Relaxed structures from a DFT study of the reaction Zr-O-H* + Zr(NMe2)4 → Zr-O-Zr(NMe2)3* + HNMe2 (next cycle's ligand exchange; following O-H* + ZrCl4 → O-ZrCl3* + HCl and then O-ZrCl3* + H2O → O-ZrCl2(OH)* + HCl and then O-ZrCl2(OH)* + H2O → O-ZrCl(OH)2* + HCl and then O-ZrCl(OH)2* + H2O → O-Zr(OH)3* + HCl; the grafted Zr is bonded to one O and one OH of the surface) on α-cristobalite SiO2(101) with 4.9 single silanols per nm²

They can include metastable forms, forms that only their symmetry keeps from distorting, and reference structures, such as a clean host or a free molecule. Many lattices were held, and may come from another functional. Learned potentials proposed many of the starting structures, and made any amorphous part.

A slab (8 C, 42 H, 4 N, 67 O, 32 Si and 2 Zr atoms), relaxed in r2SCAN+rVV10 with the first 40 atoms held:
155
Lattice="12.8567 0 0 -2.0524 12.6918 0 0 0 30" pbc="T T F"
H 7.08 2.814 6
H 3.353 5.987 6
H -0.375 9.16 6
H 8.755 12.333 6
H 1.73 0.184 6.474
H 10.859 3.357 6.474
H 7.132 6.53 6.474
H 3.405 9.703 6.474
O 5.86 1.102 7.332
O 2.133 4.275 7.332
O 11.262 7.448 7.332
O 7.535 10.621 7.332
Si 6.589 2.542 7.355
Si 2.862 5.715 7.355
Si -0.866 8.888 7.355
Si 8.264 12.061 7.355
Si 2.254 0.294 7.843
O 9.266 0.518 7.774
Si 11.383 3.467 7.843
O 5.539 3.691 7.774
Si 7.656 6.64 7.843
O 1.812 6.864 7.774
Si 3.929 9.813 7.843
O 10.942 10.037 7.774
O 0 2.816 7.898
O 9.129 5.989 7.898
O 5.402 9.162 7.898
O 1.675 12.335 7.898
Si 5.232 0.017 8.345
O 2.383 1.84 8.29
Si 1.505 3.19 8.345
O 11.512 5.013 8.29
Si 10.634 6.363 8.345
O 7.785 8.186 8.29
Si 6.907 9.536 8.345
O 4.058 11.358 8.29
O 7.806 2.577 8.414
O 4.078 5.75 8.414
O 0.351 8.923 8.414
O 9.48 12.096 8.414
Si 1.647 8.064 8.844
Si 9.108 1.72 8.852
O 10.409 2.676 8.867
Si 5.377 4.893 8.856
O 6.682 5.846 8.866
O 2.953 9.017 8.87
Si 10.78 11.239 8.85
O -0.772 12.193 8.866
O 5.247 0.659 9.83
O 1.551 3.832 9.821
O 10.644 6.998 9.831
O 6.949 10.158 9.835
O 1.406 7.462 10.322
O 10.575 10.667 10.345
O 8.934 1.141 10.355
O 5.178 4.329 10.357
O 0.106 2.137 11.206
O 5.527 8.454 11.237
O 1.78 11.644 11.213
Si 4.585 0.385 11.275
Si 0.884 3.558 11.257
O 9.231 5.326 11.277
Si 10.01 6.747 11.293
Si 6.31 9.866 11.284
O -0.153 4.748 11.589
O 5.277 11.071 11.629
O 3.579 1.577 11.673
O 8.997 7.949 11.664
Si 1.93 7.634 11.836
Si 9.434 1.348 11.882
Si 5.671 4.515 11.891
Si 11.094 10.866 11.867
O 3.409 7.021 12.001
O 10.904 0.738 12.134
O 7.143 3.885 12.092
O -0.301 10.217 12.057
O 9.524 2.904 12.284
O 5.79 6.07 12.313
O 2.043 9.195 12.252
Si 1.239 10.608 12.347
O -1.617 12.428 12.254
O 5.775 0.38 12.386
Si 12.458 1.111 12.363
O 2.032 3.572 12.393
Si 8.676 4.279 12.39
O 11.194 6.752 12.395
Si 4.93 7.438 12.366
O 7.453 9.901 12.426
Si -0.362 5.861 12.748
Si 5.062 12.249 12.701
O 8.386 0.534 12.826
Si 3.355 2.73 12.803
O 4.64 3.714 12.843
O 0.925 6.844 12.83
Si 8.809 9.087 12.81
O 10.052 10.117 12.843
O -0.164 1.814 13.817
O 5.095 8.141 13.809
O 1.522 11.261 13.785
O 8.807 4.929 13.873
H 0.741 1.765 14.164
O 3.004 2.105 14.249
O -0.686 5.127 14.163
H 9.703 5.073 14.205
O 4.753 11.529 14.176
H -0.396 4.21 14.259
H 4.293 8.475 14.297
O 8.706 8.456 14.294
H 2.358 8.932 14.337
H 8.096 7.721 14.419
H 5.315 10.762 14.371
H 3.681 1.576 14.735
H 0.097 9.213 14.962
O 3.008 9.245 14.979
H 4.136 5.847 15.145
H -0.787 7.688 15.063
Zr 2.726 11.363 15.391
H 2.402 6.054 15.485
O 4.899 0.661 15.6
C -0.31 8.476 15.664
H 5.475 1.348 15.941
C 3.379 5.884 15.947
H 5.43 9.236 15.939
H -1.135 8.961 16.222
H 3.366 4.887 16.42
H 6.119 10.811 16.428
N 0.712 7.946 16.532
H -0.164 6.027 16.693
C 5.422 10.006 16.716
H 0.469 10.603 16.689
H 5.786 6.741 16.796
O 1.413 10.747 16.81
N 3.673 6.926 16.912
N 4.074 10.517 16.953
Zr 2.558 8.644 17.185
C 0.194 6.848 17.333
C 4.963 6.712 17.531
H 5.843 9.55 17.623
H 4.848 12.271 17.885
H 5.012 5.73 18.031
H 0.975 6.442 17.987
H -0.645 7.161 17.977
C 4.125 11.462 18.076
H 5.165 7.473 18.293
H 3.145 11.913 18.253
H 4.425 10.958 19.005
N 2.446 8.684 19.265
H 1.545 10.586 19.351
H 3.198 6.749 19.598
C 1.87 9.781 20.016
C 2.8 7.598 20.157
H 0.991 9.452 20.594
H 1.922 7.245 20.725
H 2.585 10.209 20.74
H 3.555 7.905 20.901

A slab (8 C, 42 H, 4 N, 67 O, 32 Si and 2 Zr atoms), relaxed in r2SCAN+rVV10 with the first 40 atoms held:
155
Lattice="12.8567 0 0 -2.0524 12.6918 0 0 0 30" pbc="T T F"
H 7.08 2.814 6
H 3.353 5.987 6
H -0.375 9.16 6
H 8.755 12.333 6
H 1.73 0.184 6.474
H 10.859 3.357 6.474
H 7.132 6.53 6.474
H 3.405 9.703 6.474
O 5.86 1.102 7.332
O 2.133 4.275 7.332
O 11.262 7.448 7.332
O 7.535 10.621 7.332
Si 6.589 2.542 7.355
Si 2.862 5.715 7.355
Si -0.866 8.888 7.355
Si 8.264 12.061 7.355
Si 2.254 0.294 7.843
O 9.266 0.518 7.774
Si 11.383 3.467 7.843
O 5.539 3.691 7.774
Si 7.656 6.64 7.843
O 1.812 6.864 7.774
Si 3.929 9.813 7.843
O 10.942 10.037 7.774
O 0 2.816 7.898
O 9.129 5.989 7.898
O 5.402 9.162 7.898
O 1.675 12.335 7.898
Si 5.232 0.017 8.345
O 2.383 1.84 8.29
Si 1.505 3.19 8.345
O 11.512 5.013 8.29
Si 10.634 6.363 8.345
O 7.785 8.186 8.29
Si 6.907 9.536 8.345
O 4.058 11.358 8.29
O 7.806 2.577 8.414
O 4.078 5.75 8.414
O 0.351 8.923 8.414
O 9.48 12.096 8.414
Si 1.649 8.066 8.843
Si 9.108 1.72 8.851
O 10.408 2.678 8.866
Si 5.376 4.891 8.855
O 6.681 5.846 8.865
O 2.955 9.017 8.868
Si 10.78 11.239 8.852
O -0.773 12.192 8.865
O 5.248 0.664 9.827
O 1.551 3.839 9.816
O 10.648 6.996 9.832
O 6.926 10.15 9.84
O 8.946 1.133 10.349
O 5.176 4.312 10.348
O 1.421 7.469 10.324
O 10.572 10.666 10.346
O 0.137 2.111 11.194
O 1.819 11.622 11.202
Si 4.596 0.377 11.276
Si 0.896 3.542 11.253
O 9.217 5.329 11.263
Si 10.008 6.742 11.29
O 5.525 8.463 11.295
Si 6.308 9.877 11.304
O -0.165 4.713 11.592
O 3.57 1.553 11.678
O 9.005 7.949 11.667
O 5.285 11.081 11.671
Si 1.946 7.629 11.839
Si 9.457 1.351 11.872
Si 5.678 4.487 11.88
Si -1.739 10.851 11.862
O 3.421 7.008 12.015
O -0.274 10.204 12.021
O 10.926 0.738 12.125
O 7.151 3.852 12.067
O 9.555 2.913 12.253
O 5.806 6.043 12.291
O 2.057 9.181 12.285
Si 1.259 10.607 12.35
O -1.602 12.409 12.263
O 5.789 0.4 12.381
Si 12.482 1.099 12.359
O 2.047 3.574 12.382
Si 8.677 4.267 12.369
O 11.189 6.724 12.4
Si 4.946 7.407 12.394
O 7.479 9.92 12.419
Si -0.359 5.838 12.736
Si 5.074 12.279 12.728
O 8.409 0.556 12.825
Si 3.356 2.712 12.806
O 4.65 3.688 12.838
O 0.927 6.823 12.808
Si 8.822 9.092 12.806
O 10.091 10.088 12.848
O -0.136 1.814 13.807
O 1.511 11.273 13.775
O 8.795 4.905 13.858
O 5.124 8.017 13.877
H 0.772 1.767 14.149
O -0.641 5.13 14.177
H 9.685 5.091 14.183
O 4.77 11.637 14.227
O 2.984 2.107 14.252
H -0.391 4.199 14.251
H 4.36 8.484 14.327
O 8.69 8.466 14.295
H 2.497 9.008 14.284
H 7.95 7.865 14.44
H 5.403 10.974 14.536
H 3.645 1.581 14.775
H 0.18 7.779 14.853
H 3.507 5.974 14.986
O 3.102 9.278 14.99
H -0.108 9.498 15.21
H 1.774 6.104 15.328
Zr 2.668 11.386 15.438
H 11.455 8.298 15.472
C -0.32 8.475 15.526
O 4.777 0.708 15.686
C 2.752 5.95 15.791
H 5.527 9.341 15.898
H 5.368 1.383 16.024
H 2.767 4.931 16.211
H 6.183 10.918 16.435
H 5.124 6.844 16.584
C 5.523 10.075 16.71
N 3.006 6.955 16.793
O 1.506 10.653 16.764
H 0.163 6.179 16.861
N 0.202 8.278 16.892
N 4.171 10.521 17.019
Zr 2.508 8.904 17.25
C 4.336 6.845 17.355
H 11.526 6.915 17.472
C -0.236 6.995 17.463
H -0.176 9.033 17.463
H 6.008 9.596 17.576
H 4.904 12.324 17.884
H 4.462 5.943 17.978
H 4.553 7.697 18.033
C 4.237 11.48 18.125
H 3.245 11.885 18.343
H 0.149 6.902 18.48
H 4.618 11.016 19.047
N 2.253 8.874 19.304
H 1.506 10.838 19.389
H 2.804 6.869 19.619
C 1.766 10.015 20.059
C 2.492 7.748 20.187
H 0.866 9.751 20.637
H 1.581 7.48 20.746
H 2.514 10.38 20.782
H 3.269 7.972 20.936

A slab (8 C, 42 H, 4 N, 67 O, 32 Si and 2 Zr atoms), relaxed in r2SCAN+rVV10 with the first 40 atoms held:
155
Lattice="12.8567 0 0 -2.0524 12.6918 0 0 0 30" pbc="T T F"
H 7.08 2.814 6
H 3.353 5.987 6
H -0.375 9.16 6
H 8.755 12.333 6
H 1.73 0.184 6.474
H 10.859 3.357 6.474
H 7.132 6.53 6.474
H 3.405 9.703 6.474
O 5.86 1.102 7.332
O 2.133 4.275 7.332
O 11.262 7.448 7.332
O 7.535 10.621 7.332
Si 6.589 2.542 7.355
Si 2.862 5.715 7.355
Si -0.866 8.888 7.355
Si 8.264 12.061 7.355
Si 2.254 0.294 7.843
O 9.266 0.518 7.774
Si 11.383 3.467 7.843
O 5.539 3.691 7.774
Si 7.656 6.64 7.843
O 1.812 6.864 7.774
Si 3.929 9.813 7.843
O 10.942 10.037 7.774
O 0 2.816 7.898
O 9.129 5.989 7.898
O 5.402 9.162 7.898
O 1.675 12.335 7.898
Si 5.232 0.017 8.345
O 2.383 1.84 8.29
Si 1.505 3.19 8.345
O 11.512 5.013 8.29
Si 10.634 6.363 8.345
O 7.785 8.186 8.29
Si 6.907 9.536 8.345
O 4.058 11.358 8.29
O 7.806 2.577 8.414
O 4.078 5.75 8.414
O 0.351 8.923 8.414
O 9.48 12.096 8.414
Si 1.648 8.065 8.845
Si 9.108 1.721 8.851
O 10.408 2.677 8.866
Si 5.376 4.892 8.855
O 6.681 5.846 8.865
O 2.953 9.018 8.869
Si 10.78 11.239 8.852
O -0.773 12.193 8.865
O 5.246 0.66 9.829
O 1.551 3.841 9.816
O 10.641 6.999 9.831
O 6.938 10.16 9.835
O 5.173 4.315 10.349
O 1.419 7.466 10.327
O 10.581 10.667 10.348
O 8.938 1.136 10.351
O 0.116 2.141 11.2
O 1.792 11.644 11.222
Si 4.587 0.39 11.276
Si 0.887 3.566 11.253
O 9.221 5.34 11.28
Si 10.008 6.756 11.295
O 5.521 8.465 11.256
Si 6.304 9.877 11.288
O -0.155 4.752 11.587
O 5.275 11.084 11.64
O 3.574 1.578 11.668
O 9.002 7.963 11.667
Si 1.938 7.635 11.844
Si 9.448 1.356 11.873
Si 5.676 4.5 11.88
Si -1.754 10.869 11.868
O 3.417 7.022 12.019
O 10.917 0.744 12.127
O 7.147 3.866 12.07
O -0.291 10.221 12.062
O -1.608 12.431 12.25
O 9.54 2.916 12.261
O 5.802 6.058 12.284
O 2.051 9.195 12.264
O 5.78 0.4 12.383
Si 12.47 1.117 12.358
O 2.039 3.586 12.383
Si 8.674 4.278 12.381
O 11.194 6.754 12.396
Si 4.946 7.425 12.373
O 7.456 9.921 12.42
Si 1.248 10.609 12.357
Si -0.361 5.864 12.749
Si 5.07 12.274 12.701
O 8.4 0.55 12.822
Si 3.352 2.733 12.799
O 4.645 3.707 12.841
O 0.927 6.845 12.831
Si 8.808 9.103 12.81
O 10.061 10.12 12.847
O -0.151 1.82 13.811
O 5.145 8.081 13.834
O 1.534 11.26 13.796
O 8.783 4.907 13.872
H 0.757 1.782 14.153
O 2.985 2.107 14.24
O -0.678 5.129 14.165
H 9.669 5.095 14.209
O 4.763 11.593 14.192
H -0.397 4.209 14.256
H 4.365 8.468 14.316
O 8.678 8.481 14.297
H 2.435 8.954 14.325
H 7.957 7.86 14.445
H 5.389 10.905 14.466
H 3.656 1.58 14.737
H 0.175 9.123 14.973
O 3.072 9.27 14.979
H -0.701 7.598 15.137
H 4.238 5.836 15.156
Zr 2.74 11.377 15.401
H 2.51 6.026 15.534
O 4.861 0.68 15.609
C -0.217 8.406 15.704
H 5.443 1.372 15.931
H 5.508 9.338 15.9
C 3.5 5.881 15.975
H -1.033 8.907 16.262
H 6.163 10.921 16.424
H 3.514 4.898 16.473
N 0.822 7.904 16.569
H 5.917 6.818 16.737
C 5.486 10.091 16.694
H 0.514 10.558 16.718
H -0.02 5.976 16.774
O 1.455 10.725 16.828
N 3.803 6.95 16.908
N 4.128 10.565 16.948
Zr 2.659 8.648 17.188
C 0.329 6.814 17.396
C 5.114 6.771 17.493
H 5.927 9.625 17.585
H 4.869 12.319 17.907
H 5.2 5.792 17.994
H -0.511 7.127 18.039
H 1.121 6.435 18.051
C 4.163 11.493 18.087
H 5.317 7.538 18.249
H 3.174 11.921 18.273
H 4.476 10.979 19.006
N 2.56 8.688 19.268
H 1.605 10.563 19.365
H 3.372 6.776 19.593
C 1.954 9.765 20.026
C 2.947 7.61 20.156
H 1.086 9.407 20.604
H 2.082 7.228 20.723
H 2.658 10.21 20.751
H 3.693 7.938 20.9

A slab (8 C, 42 H, 4 N, 67 O, 32 Si and 2 Zr atoms), relaxed in r2SCAN+rVV10 with the first 40 atoms held:
155
Lattice="12.8567 0 0 -2.0524 12.6918 0 0 0 30" pbc="T T F"
H 7.08 2.814 6
H 3.353 5.987 6
H -0.375 9.16 6
H 8.755 12.333 6
H 1.73 0.184 6.474
H 10.859 3.357 6.474
H 7.132 6.53 6.474
H 3.405 9.703 6.474
O 5.86 1.102 7.332
O 2.133 4.275 7.332
O 11.262 7.448 7.332
O 7.535 10.621 7.332
Si 6.589 2.542 7.355
Si 2.862 5.715 7.355
Si -0.866 8.888 7.355
Si 8.264 12.061 7.355
Si 2.254 0.294 7.843
O 9.266 0.518 7.774
Si 11.383 3.467 7.843
O 5.539 3.691 7.774
Si 7.656 6.64 7.843
O 1.812 6.864 7.774
Si 3.929 9.813 7.843
O 10.942 10.037 7.774
O 0 2.816 7.898
O 9.129 5.989 7.898
O 5.402 9.162 7.898
O 1.675 12.335 7.898
Si 5.232 0.017 8.345
O 2.383 1.84 8.29
Si 1.505 3.19 8.345
O 11.512 5.013 8.29
Si 10.634 6.363 8.345
O 7.785 8.186 8.29
Si 6.907 9.536 8.345
O 4.058 11.358 8.29
O 7.806 2.577 8.414
O 4.078 5.75 8.414
O 0.351 8.923 8.414
O 9.48 12.096 8.414
Si 9.106 1.717 8.858
O 10.408 2.674 8.867
Si 5.379 4.893 8.853
O 6.682 5.849 8.865
Si 1.652 8.067 8.852
O 2.955 9.021 8.866
Si 10.777 11.237 8.852
O -0.775 12.191 8.867
O 5.236 0.677 9.82
O 1.524 3.824 9.825
O 10.657 7 9.826
O 6.942 10.197 9.815
O 10.545 10.656 10.34
O 8.919 1.14 10.363
O 5.192 4.327 10.355
O 1.468 7.492 10.352
O 0.067 2.15 11.244
O 9.239 5.303 11.245
O 5.507 8.479 11.171
Si 6.277 9.903 11.246
O 1.74 11.675 11.176
Si 4.558 0.41 11.262
Si 0.856 3.568 11.267
Si 10.001 6.735 11.271
O -0.162 4.781 11.594
O 8.965 7.925 11.616
O 5.227 11.077 11.609
O 3.561 1.614 11.655
Si 9.391 1.325 11.905
Si 5.667 4.53 11.891
Si 1.937 7.705 11.886
Si 11.057 10.845 11.866
O -0.327 10.22 12.037
O 7.142 3.925 12.135
O 3.423 7.129 12.146
O 10.866 0.729 12.159
O 9.488 2.884 12.31
O 5.787 6.095 12.281
Si 4.979 7.486 12.349
O 2.027 9.266 12.294
Si 1.198 10.669 12.342
O -1.675 12.406 12.257
O 5.75 0.405 12.366
Si 12.421 1.102 12.386
O 2.01 3.596 12.393
Si 8.69 4.285 12.39
O 11.165 6.773 12.395
O 7.432 9.934 12.376
Si -0.373 5.901 12.747
Si 8.747 9.065 12.749
Si 5 12.228 12.716
O 8.339 0.504 12.84
Si 3.337 2.756 12.798
O 4.621 3.747 12.836
O 0.906 6.89 12.834
O 10.024 10.052 12.833
O 1.439 11.396 13.742
O -0.186 1.774 13.849
O 8.915 4.983 13.847
O 5.252 8.25 13.768
H 6.155 8.175 14.116
O 4.633 11.455 14.146
H 0.725 1.737 14.181
O 2.998 2.136 14.245
H 9.821 4.943 14.188
O -0.73 5.182 14.164
O 8.371 8.368 14.174
H 4.895 10.517 14.183
H -0.301 4.34 14.36
H 8.767 7.511 14.371
H 2.357 9.005 14.515
H 3.726 1.686 14.747
H -0.936 8.135 14.852
H -0.279 9.761 15.026
O 2.758 9.449 15.269
Zr 2.562 11.561 15.416
O 4.992 0.845 15.489
C -0.728 8.934 15.586
H 5.646 1.498 15.743
H 3.982 7.361 15.769
H 11.143 9.27 15.958
H 4.984 9.417 16.277
H 3.541 5.747 16.358
H -0.53 6.464 16.569
N 0.137 8.479 16.645
H 0.115 11.201 16.568
C 3.921 6.738 16.663
O 1.062 11.259 16.724
H 5.775 10.928 16.799
H 4.949 6.581 17.037
C 5.001 10.186 17.053
N 3.683 10.81 17.181
C -0.411 7.295 17.283
Zr 1.987 9.094 17.388
N 3.073 7.343 17.67
H 11.455 7.498 17.725
H 5.307 9.702 17.992
H 4.441 12.617 18.023
H 0.239 6.95 18.093
C 3.72 11.815 18.249
H 2.733 12.262 18.391
H 2.552 5.486 18.543
C 2.967 6.47 18.821
H -0.542 9.831 19.01
H 4.023 11.368 19.205
H 3.952 6.28 19.28
N 1.49 9.459 19.369
H 2.317 6.906 19.583
C 0.186 9.893 19.824
H 3.44 9.165 20.098
H 0.203 10.934 20.188
C 2.452 9.483 20.448
H -0.182 9.268 20.655
H 2.556 10.488 20.892
H 2.159 8.803 21.266

A slab (8 C, 42 H, 4 N, 67 O, 32 Si and 2 Zr atoms), relaxed in r2SCAN+rVV10 with the first 40 atoms held:
155
Lattice="12.8567 0 0 -2.0524 12.6918 0 0 0 30" pbc="T T F"
H 7.08 2.814 6
H 3.353 5.987 6
H -0.375 9.16 6
H 8.755 12.333 6
H 1.73 0.184 6.474
H 10.859 3.357 6.474
H 7.132 6.53 6.474
H 3.405 9.703 6.474
O 5.86 1.102 7.332
O 2.133 4.275 7.332
O 11.262 7.448 7.332
O 7.535 10.621 7.332
Si 6.589 2.542 7.355
Si 2.862 5.715 7.355
Si -0.866 8.888 7.355
Si 8.264 12.061 7.355
Si 2.254 0.294 7.843
O 9.266 0.518 7.774
Si 11.383 3.467 7.843
O 5.539 3.691 7.774
Si 7.656 6.64 7.843
O 1.812 6.864 7.774
Si 3.929 9.813 7.843
O 10.942 10.037 7.774
O 0 2.816 7.898
O 9.129 5.989 7.898
O 5.402 9.162 7.898
O 1.675 12.335 7.898
Si 5.232 0.017 8.345
O 2.383 1.84 8.29
Si 1.505 3.19 8.345
O 11.512 5.013 8.29
Si 10.634 6.363 8.345
O 7.785 8.186 8.29
Si 6.907 9.536 8.345
O 4.058 11.358 8.29
O 7.806 2.577 8.414
O 4.078 5.75 8.414
O 0.351 8.923 8.414
O 9.48 12.096 8.414
Si 1.647 8.067 8.826
Si 10.777 11.237 8.848
Si 9.104 1.716 8.859
O 10.408 2.67 8.868
Si 5.378 4.894 8.859
O 6.684 5.844 8.865
O 2.954 9.017 8.869
O -0.775 12.191 8.865
O 5.288 0.673 9.822
O 1.49 3.808 9.847
O 10.672 6.984 9.835
O 6.993 10.175 9.823
O 1.402 7.431 10.283
O 10.561 10.635 10.328
O 8.906 1.133 10.36
O 5.182 4.358 10.372
O 1.758 11.682 11.133
O 5.659 8.384 11.176
Si 4.623 0.382 11.261
O 0.126 2.146 11.346
Si 0.919 3.558 11.342
O 9.375 5.236 11.292
Si 10.091 6.691 11.31
Si 6.384 9.825 11.267
O 5.297 10.974 11.623
O 3.651 1.586 11.68
Si 2.011 7.679 11.745
O 9.024 7.848 11.688
O -0.067 4.759 11.791
Si -1.739 10.817 11.837
Si 9.426 1.264 11.892
Si 5.716 4.519 11.896
O 3.474 7.021 11.872
O 7.2 3.907 12.03
O -0.265 10.167 11.965
O 10.902 0.646 12.066
O 2.16 9.253 12.077
Si 1.265 10.602 12.238
O -1.602 12.377 12.221
Si 4.975 7.438 12.306
O 5.796 0.289 12.385
Si 12.437 1.038 12.402
O 9.515 2.808 12.352
O 2.13 3.568 12.409
Si 8.736 4.223 12.388
O 5.817 6.062 12.377
O 11.274 6.755 12.407
O 7.524 9.858 12.409
Si 5.065 12.132 12.712
O 8.392 0.418 12.834
Si 3.436 2.716 12.829
O 1.026 6.999 12.82
Si 8.86 9.015 12.806
O 10.115 10.032 12.829
O 4.728 3.692 12.869
Si -0.234 5.971 12.855
O 5.016 8.266 13.7
O 1.524 11.204 13.703
O 12.527 1.591 13.92
O 8.836 4.905 13.866
O 4.722 11.325 14.146
H 4.162 8.407 14.195
H 2.157 8.764 14.213
H 5.143 10.444 14.163
H 0.539 1.833 14.264
O 3.109 2.08 14.273
H 9.702 4.896 14.291
O 8.728 8.387 14.292
O -0.362 5.458 14.381
H 8.354 7.501 14.356
H -0.113 9.021 14.609
H 3.758 1.501 14.727
H 11.436 7.883 14.94
O 2.788 9.018 14.898
H 0.023 6.095 15.031
H 2.436 6.016 15.093
H 4.196 5.794 15.185
C -0.636 8.493 15.413
Zr 2.651 11.179 15.35
O 4.913 0.45 15.643
C 3.26 5.769 15.77
H 5.502 1.098 16.034
H 5.167 8.853 16.009
H -1.191 9.244 16.013
H 3.117 4.729 16.103
N 0.276 7.695 16.214
H 0.251 10.542 16.39
H 5.897 10.376 16.57
O 1.185 10.555 16.63
H 11.593 6.343 16.785
C 5.148 9.602 16.802
N 3.305 6.693 16.889
Zr 2.159 8.401 17.009
N 3.812 10.181 16.964
C -0.482 6.974 17.238
H 5.376 6.426 17.253
H 5.478 9.108 17.726
H 0.177 6.314 17.812
C 4.406 6.388 17.777
H -0.983 7.652 17.949
H 4.626 11.838 18.027
C 3.833 11.081 18.125
H 4.309 5.379 18.211
H 2.876 11.599 18.24
H 4.448 7.099 18.609
N 1.753 8.525 19.04
H 1.056 10.507 19.11
H 4.016 10.524 19.055
H 2.234 6.499 19.382
C 1.223 9.657 19.773
C 1.874 7.378 19.923
H 0.26 9.405 20.247
H 0.9 7.119 20.371
H 1.901 9.978 20.582
H 2.568 7.574 20.757

A slab (8 C, 42 H, 4 N, 67 O, 32 Si and 2 Zr atoms), relaxed in r2SCAN+rVV10 with the first 40 atoms held:
155
Lattice="12.8567 0 0 -2.0524 12.6918 0 0 0 30" pbc="T T F"
H 7.08 2.814 6
H 3.353 5.987 6
H -0.375 9.16 6
H 8.755 12.333 6
H 1.73 0.184 6.474
H 10.859 3.357 6.474
H 7.132 6.53 6.474
H 3.405 9.703 6.474
O 5.86 1.102 7.332
O 2.133 4.275 7.332
O 11.262 7.448 7.332
O 7.535 10.621 7.332
Si 6.589 2.542 7.355
Si 2.862 5.715 7.355
Si -0.866 8.888 7.355
Si 8.264 12.061 7.355
Si 2.254 0.294 7.843
O 9.266 0.518 7.774
Si 11.383 3.467 7.843
O 5.539 3.691 7.774
Si 7.656 6.64 7.843
O 1.812 6.864 7.774
Si 3.929 9.813 7.843
O 10.942 10.037 7.774
O 0 2.816 7.898
O 9.129 5.989 7.898
O 5.402 9.162 7.898
O 1.675 12.335 7.898
Si 5.232 0.017 8.345
O 2.383 1.84 8.29
Si 1.505 3.19 8.345
O 11.512 5.013 8.29
Si 10.634 6.363 8.345
O 7.785 8.186 8.29
Si 6.907 9.536 8.345
O 4.058 11.358 8.29
O 7.806 2.577 8.414
O 4.078 5.75 8.414
O 0.351 8.923 8.414
O 9.48 12.096 8.414
Si 5.376 4.893 8.85
Si 1.651 8.068 8.849
Si 9.106 1.717 8.858
O 10.408 2.675 8.867
O 6.683 5.845 8.868
O 2.957 9.018 8.868
Si 10.779 11.238 8.851
O -0.773 12.192 8.867
O 5.241 0.679 9.818
O 1.547 3.828 9.824
O 10.642 6.982 9.84
O 6.957 10.178 9.82
O 5.159 4.319 10.342
O 1.441 7.501 10.348
O 10.572 10.66 10.344
O 8.928 1.136 10.361
O 0.106 2.128 11.214
O 5.585 8.439 11.227
O 1.839 11.614 11.189
Si 4.603 0.376 11.269
Si 0.892 3.545 11.264
O 9.276 5.304 11.33
Si 10.036 6.736 11.316
Si 6.331 9.873 11.268
O -0.134 4.742 11.613
O 5.263 11.043 11.611
O 3.563 1.533 11.689
O 9.016 7.93 11.693
Si 9.426 1.313 11.895
Si 5.679 4.481 11.864
Si 1.973 7.659 11.865
Si -1.738 10.847 11.858
O 7.153 3.848 12.025
O 3.457 7.051 12.031
O -0.265 10.213 12.01
O 10.905 0.713 12.126
O 5.815 0.412 12.35
O 9.515 2.867 12.317
O 5.798 6.029 12.312
O 2.079 9.21 12.332
O -1.612 12.41 12.252
Si 12.457 1.09 12.361
O 2.047 3.551 12.392
Si 8.669 4.244 12.399
O 11.234 6.758 12.406
Si 4.998 7.436 12.365
O 7.496 9.941 12.38
Si 1.26 10.628 12.352
Si 5.05 12.209 12.702
O 8.391 0.479 12.839
Si 3.363 2.701 12.806
O 4.664 3.668 12.824
Si -0.321 5.867 12.763
O 0.969 6.845 12.842
Si 8.818 9.099 12.806
O 10.104 10.075 12.849
O -0.172 1.786 13.821
O 5.217 8.193 13.773
O 1.489 11.346 13.758
O 8.702 4.863 13.9
H 4.882 10.496 14.115
O 4.679 11.45 14.131
H 0.729 1.727 14.175
H 9.555 5.149 14.247
O -0.605 5.152 14.197
H 2.658 9.096 14.232
O 3.034 2.123 14.276
H -0.391 4.213 14.263
O 8.618 8.501 14.299
H 7.762 8.081 14.449
H 4.415 5.374 14.68
H 4.873 7.763 14.668
H 3.752 1.659 14.772
O 2.939 9.448 15.087
H 5.858 1.293 15.241
H 2.858 6.047 15.197
O 5.085 0.778 15.483
C 3.874 5.812 15.531
H 6.475 6.258 15.546
Zr 2.56 11.512 15.464
H -0.272 7.459 15.56
H 0.411 9.095 15.588
N 4.556 7.018 16.019
H 5.474 9.75 16.027
C 0.164 8.232 16.21
H 3.81 5.033 16.305
C 5.926 6.692 16.397
H 6.466 7.589 16.722
H 0.149 11.203 16.738
H 5.865 11.332 16.69
O 1.067 11.472 16.711
H 0.726 5.708 16.875
N 1.341 7.732 16.892
H -0.621 8.533 16.923
C 5.312 10.405 16.895
Zr 3.258 8.426 16.982
N 3.882 10.635 17.126
H 5.966 5.957 17.214
C 1.06 6.483 17.582
H 5.783 9.932 17.772
H 1.952 6.112 18.098
H 0.268 6.607 18.338
H 4.15 12.364 18.34
C 3.714 11.355 18.395
H 2.653 11.456 18.63
H 5.715 7.732 18.921
N 3.646 8.122 19.008
H 4.206 10.819 19.217
H 1.643 8.521 19.525
C 4.92 7.898 19.654
C 2.609 8.333 20.002
H 4.888 7.013 20.31
H 5.221 8.751 20.287
H 2.497 7.454 20.658
H 2.836 9.193 20.654
